complex of one oxygen vacancy and 2 hydrogen atoms near the interface of GeO<sub>2</sub> on Ge(001), at a depth of 0.4 Å in amorphous GeO<sub>2</sub> from interface 1 by HISS (remark: one site in one model; a metastable level in HSE06; the same calculation in HSE06 missed its lab check) => +2/+1 trap level above the germanium valence band edge 0.72 eV
boron replacing a dangling-bond germanium atom back-bonded to three germanium atoms close to the Ge(001)–HfO<sub>2</sub> interface, depth 0.6 Å in the Ge, lower (001) face against HfO<sub>2</sub>, interface 2 by TASK (remark: one site in one model; the same calculation in HSE06 missed its lab check) => 0/-1 trap level above the germanium valence band edge 0.52 eV